vdW-DF3-opt2 run on BaLaPd2P2 (P-3m1) finished: V/N = 22.5 Å³/atom
PBEsol run on AsGa4P2Sb (I-4) finished: V/N = 22.6 Å³/atom
optPBE-vdW run on La2NiPtZn (Cm) finished: V/N = 22.3 Å³/atom
r²SCAN run on Ga4GeSe2Si (I-4) finished: V/N = 23.4 Å³/atom
AM05 run on CsLi2P (R-3m) finished: V/N = 25.4 Å³/atom
r²SCAN run on BeNaAgSiSe4 (I-4) finished: V/N = 22.9 Å³/atom
EAM (force field) run on AgAuTi4 (Cmmm) (remark: doubtful: it relaxed to a cell whose proportions differ from the given one's by over 8%) finished: V/N = 17.9 Å³/atom
PBEsol run on LuScIn4S8 (C2/m) finished: V/N = 23.4 Å³/atom
HISS run on half-Heusler MgPtSb (F-43m) finished: V/N = 20.5 Å³/atom
HSE06 run on AlTi2Zn (P4/mmm) finished: V/N = 15.7 Å³/atom
r²SCAN run on N3Sc2Ti (P-3m1) finished: V/N = 10.6 Å³/atom
r²SCAN run on KRhSe2 (P-3m1) finished: V/N = 23.1 Å³/atom